Simulation summary

Calculations on randomly placed Ti atoms on Al sites in tetragonal CuAl2 (No. 140) (Al-site fraction 18%, overall site fraction 11.9/100, no phonons, direction-averaged) with LDA + Kubo-Greenwood on PBEsol geometries yield a residual resistivity ρ0 of 102 uOhm cm and a residual electrical resistivity normalized by defect concentration of 8.6 μΩ cm per % of sites.
With PBEsol + Kubo-Greenwood, we obtain for randomly placed Ga atoms on Rh sites in cubic Rh (No. 225) (defect-to-lattice-site ratio 2.9:100, frozen ions, orientationally averaged) a residual resistivity ρ0 of 9.7 uOhm cm and a residual electrical resistivity normalized by defect concentration of 3.4 μΩ cm per % of sites.
Calculations on amorphous Ru60W15C25 (melt-quenched, atoms at rest) with LDA + Kubo-Greenwood on PBEsol geometries (remark: the same calculation in r2SCAN missed its lab check on glasses; some light atoms bonded to each other; a learned potential made the glass) yield a residual resistivity ρ0 of 130 uOhm cm.
With LDA + Kubo-Greenwood on PBEsol geometries, we obtain for randomly placed S atoms on Si sites in orthorhombic NiSi (No. 62) (Si-site fraction 6%, overall site fraction 3.1/100, no phonons, direction-averaged) a residual resistivity ρ0 of 36.7 uOhm cm and a residual electrical resistivity normalized by defect concentration of 12 μΩ cm per % of sites.
Calculations on randomly placed Hf atoms on Mo sites in cubic Mo (No. 229) (defect-to-lattice-site ratio 12.0:100, frozen ions, orientationally averaged) with r²SCAN + Kubo-Greenwood on PBEsol geometries yield a residual resistivity ρ0 of 11.8 uOhm cm and a residual electrical resistivity normalized by defect concentration of 0.98 μΩ cm per % of sites.
Calculations on randomly placed Nb atoms on Ir sites in Ir (Fm-3m) (12.0 per 100 lattice sites, atoms at rest, averaged over directions) with LDA + Kubo-Greenwood on PBEsol geometries (remark: spin-orbit coupling, which is left out, would probably raise it) yield a residual resistivity ρ0 of 33.2 uOhm cm and a residual electrical resistivity normalized by defect concentration of 2.8 μΩ cm per % of sites.
With r²SCAN + Kubo-Greenwood on PBEsol geometries, we obtain for randomly placed Ta atoms on Ti sites in orthorhombic TiSi2 (No. 70) (Ti-site fraction 36%, overall site fraction 11.9/100, no phonons, direction-averaged) (remark: the extrapolation to zero broadening is over 20% unsure) a residual resistivity ρ0 of 13.4 uOhm cm and a residual electrical resistivity normalized by defect concentration of 1.1 μΩ cm per % of sites.
With r²SCAN + Kubo-Greenwood on PBEsol geometries, we obtain for randomly placed Ti atoms on Al sites in tetragonal Al3Ti (No. 139) (D022 (TiAl3-type), site fraction 6.2 per 100, equal to 8% of Al sites, ferromagnetic initial guess, no lattice vibrations, isotropic average, both spin channels conducting in parallel) (remark: spin mixing could raise it; this functional tends to overestimate metals' moments; relaxed without spin) a residual resistivity ρ0 of 133 uOhm cm and a residual electrical resistivity normalized by defect concentration of 21 μΩ cm per % of sites.
Calculations on non-crystalline Zr3Al (quenched from the melt, no thermal motion) with LDA + Kubo-Greenwood on PBEsol geometries (remark: the same calculation in r2SCAN missed its lab check on glasses; a learned potential made the glass) yield a residual resistivity ρ0 of 143 uOhm cm.
With PBEsol + Kubo-Greenwood, we obtain for randomly placed Cu atoms on Co sites in CoSi2 (Fm-3m) (5.8 per 100 lattice sites, or 17% of the Co sites, atoms at rest, averaged over directions) (remark: the extrapolation to zero broadening is over 20% unsure) a residual resistivity ρ0 of 8.8 uOhm cm and a residual electrical resistivity normalized by defect concentration of 1.5 μΩ cm per % of sites.
With LDA + Kubo-Greenwood on PBEsol geometries, we obtain for amorphous W54N36O10 (melt-quenched, atoms at rest) (remark: the same calculation in r2SCAN missed its lab check on glasses; a learned potential made the glass) a residual resistivity ρ0 of 260 uOhm cm.
Calculations on non-crystalline W54Si36C10 (quenched from the melt, no thermal motion) with LDA + Kubo-Greenwood on PBEsol geometries (remark: the same calculation in r2SCAN missed its lab check on glasses; a learned potential made the glass) yield a residual resistivity ρ0 of 194 uOhm cm.
Calculations on antisite disorder in Hf2Si (I4/mcm) (long-range order parameter 0.74, where 1 is ordered and 0 random, atoms at rest, averaged over directions) with r²SCAN + Kubo-Greenwood on PBEsol geometries (remark: not checked against measurements) yield a residual resistivity ρ0 of 188 uOhm cm.
Calculations on antisite disorder in RuAl (Pm-3m) (long-range order parameter 0.00, where 1 is ordered and 0 random, begun with parallel moments, atoms at rest, averaged over directions, two spin channels in parallel) with PBEsol + Kubo-Greenwood (remark: not checked against measurements; spin mixing could raise it; a cell changed shape, which a film might not allow; it may no longer have this structure; relaxed without spin) yield a residual resistivity ρ0 of 183 uOhm cm.
Calculations on randomly placed Ag atoms on Al sites in cubic Al3Sc (No. 221) (Al-site fraction 4%, overall site fraction 2.9/100, no phonons, direction-averaged) with LDA + Kubo-Greenwood on PBEsol geometries yield a residual resistivity ρ0 of 14.9 uOhm cm and a residual electrical resistivity normalized by defect concentration of 5.2 μΩ cm per % of sites.
Calculations on randomly placed Cl atoms on Ni sites in cubic NiAl (No. 221) (Ni-site fraction 24%, overall site fraction 11.8/100, no phonons, direction-averaged) with LDA + Kubo-Greenwood on PBEsol geometries (remark: the lattice partly rebuilt itself on relaxing; a cell changed shape, which a film might not allow) yield a residual resistivity ρ0 of 179 uOhm cm and a residual electrical resistivity normalized by defect concentration of 15 μΩ cm per % of sites.
Calculations on randomly placed I atoms on Ta sites in cubic Ta (No. 229) (defect-to-lattice-site ratio 3.0:100, frozen ions, orientationally averaged) with PBEsol + Kubo-Greenwood yield a residual resistivity ρ0 of 21.0 uOhm cm and a residual electrical resistivity normalized by defect concentration of 7.0 μΩ cm per % of sites.
Calculations on randomly placed As atoms on Cu sites in cubic Cu (No. 225) (defect-to-lattice-site ratio 12.0:100, frozen ions, orientationally averaged) with LDA + Kubo-Greenwood on PBEsol geometries yield a residual resistivity ρ0 of 56.3 uOhm cm and a residual electrical resistivity normalized by defect concentration of 4.7 μΩ cm per % of sites.
With LDA + Kubo-Greenwood on PBEsol geometries, we obtain for randomly placed Zr atoms on Al sites in Al (Fm-3m) (5.8 per 100 lattice sites, atoms at rest, averaged over directions) a residual resistivity ρ0 of 33.5 uOhm cm and a residual electrical resistivity normalized by defect concentration of 5.8 μΩ cm per % of sites.
Calculations on randomly placed interstitial O atoms in RhSi (Pnma) (12.0 per 100 lattice sites, atoms at rest, averaged over directions) with LDA + Kubo-Greenwood on PBEsol geometries (remark: not checked against measurements; the true value may be far higher, owing to localization; the host has few or slow carriers, so it may be off severalfold; a cell changed shape, which a film might not allow) yield a residual resistivity ρ0 of 300 uOhm cm and a residual electrical resistivity normalized by defect concentration of 25 μΩ cm per % of sites.
With LDA + Kubo-Greenwood on PBEsol geometries, we obtain for amorphous W72Si18C10 (melt-quenched, atoms at rest) (remark: the same calculation in r2SCAN missed its lab check on glasses; a learned potential made the glass) a residual resistivity ρ0 of 153 uOhm cm.
With r²SCAN + Kubo-Greenwood on PBEsol geometries, we obtain for non-crystalline Ni2Si (melt-quenched, ferromagnetic initial moments, static lattice, two-current model) (remark: the same calculation in PBEsol missed its lab check on glasses; this functional tends to overestimate metals' moments; a learned potential made the glass) a residual resistivity ρ0 of 125 uOhm cm.